First-principles data

cubic Heusler Mn3Ge in Fm-3m / DFT-PBEsol (remark: doubtful) / net moment: 0.26 μB/atom; vs measured: Mn3Ge (D0_22, I4/mmm): saturation moment per atom 0.23 μB (298 K, composition Mn3.4Ge)
rhombohedral Ca1 O3 Si1 in R-3c / MACE-MPA-0 (machine-learned potential) / highest zone-centre vibration of the computed cell: 1025 cm⁻¹